First-principles data

## an extra Fe atom in amorphous Si3N4, charge -1, Fermi level at mid-gap, mean over cells' lowest sites
r2SCAN results
remark: not checked against measurements; a learned potential made the glass; the guest binds to a flaw of the glass in some cells
solution energy (against bulk Fe): 1.87 eV
solution energy (against a free Fe atom): -2.76 eV

## trigonal Al3Ni2 in P-3m1, Os_Al, lowest-energy inequivalent site
optB86b-vdW on r2SCAN geometries results
remark: not checked against measurements
solution energy (against bulk Os and bulk Al): 2.38 eV

## cubic zirconium carbide (ZrC) in Fm-3m, Ta_i
r2SCAN results
remark: not checked against measurements
solution energy (against bulk Ta): 8.14 eV

## a-SiO_x with x = 1.75 (simulation cell: Si40O70), one He atom, at the minimum-energy site of one simulation cell, centre 3.09 Å from the closest atom of the guest-free glass, closest contact He···O = 3.10 Å
rev-vdW-DF2 on r2SCAN+rVV10 geometries results
remark: not checked against measurements; the glass is a bond-switching model
solution energy (from the free gas, negative if bound): -0.05 eV

## orthorhombic titanium disilicide (TiSi2) in Cmcm, Ru_Ti, chemical potentials bounded by the elemental phases or spontaneous vacancy formation, competing compounds not considered
PBEsol on r2SCAN geometries results
remark: not checked against measurements
solution energy (Ti-rich, Ru from bulk Ru): 2.05 eV
solution energy (Si-rich, Ru from bulk Ru): 0.03 eV

## cubic trimolybdenum silicide (Mo3Si) in Pm-3n, Ta_Si, chemical potentials bounded by the elemental phases or spontaneous vacancy formation, competing compounds not considered
r2SCAN results
remark: not checked against measurements
solution energy (Mo-rich, Ta from bulk Ta): 0.67 eV
solution energy (Si-rich, Ta from bulk Ta): 2.00 eV

## amorphous Ru72B28 with one added La atom, relaxed from the largest voids, site-averaged
RPBE on r2SCAN geometries results
remark: not checked against measurements; a learned potential made the glass
solution energy (against bulk La): 0.64 eV

## cubic scandium trialuminide (Al3Sc) in Pm-3m, Sb_Sc, chemical potentials bounded by the elemental phases or spontaneous vacancy formation, competing compounds not considered
r2SCAN results
remark: not checked against measurements
solution energy (Al-rich, Sb from bulk Sb): 2.48 eV
solution energy (Sc-rich, Sb from bulk Sb): 4.44 eV